Simulation summary

PBE predicts that InGaS2 in P-3m1 (-0.75% biaxial strain in the (0001) plane) has a calculated band gap of 1.16 eV.